Simulation summary

Within DD-PBE0 on HSE06 geometries, As on N's site next to Mn on Ga's site in wurtzite GaN (P63mc) (charge +2, spin 1, about C3v symmetry, nucleus: Ga with 4 N at 1.91 to 2.01 Å, 2.91 Å from the atom with the most spin, mean of 3 alike) (remark: the isotropic part lacks core polarization) is found to have a ⁶⁹Ga isotropic hyperfine coupling of 29.4 MHz and a Ga-69 dipolar hyperfine constant A_dip (A∥ = A_iso + 2A_dip) of 2.46 MHz.
Ga on As's site next to Si on As's site in zinc-blende GaAs (F-43m) (charge +1, spin 1, about Cs symmetry, nucleus: Ga with 3 As at 2.43 to 2.46 Å and 1 Ga at 2.58 Å, 2.58 Å from the atom with the most spin) was studied in DD-PBE0 on HSE06 geometries (remark: the ground state is unsure; the isotropic part lacks core polarization), where its ⁶⁹Ga isotropic hyperfine coupling equals 48.3 MHz and its Ga-69 dipolar hyperfine constant A_dip (A∥ = A_iso + 2A_dip) equals 20.0 MHz.
Be on Ga's site next to Si on Ga's site in β-Ga2O3 (C2/m) (charge +1, spin 1/2, on the Ga site with 4 O at a mean 1.84 Å and the Ga site with 4 O at a mean 1.84 Å, about Cs symmetry, nucleus: Ga with 6 O at 1.90 to 2.06 Å, 2.06 Å from the atom with the most spin, mean of 2 alike) was studied in r²SCAN on HSE06 geometries (remark: the isotropic part lacks core polarization; in a test radical the isotropic part was over 25% off the all-electron value), where its ⁶⁹Ga isotropic hyperfine coupling equals -58.4 MHz and its Ga-69 dipolar hyperfine constant A_dip (A∥ = A_iso + 2A_dip) equals -1.14 MHz.